When tetragonal Ti2NiPtSi2 (space group P-4m2, No. 115) is calculated with PBEsol (remark: doubtful: it includes the strain energy of another functional's geometry), the energy of mixing ΔE_mix (reference states: TiNiSi and TiPtSi, both in space group F-43m) is 19.04 meV per atom.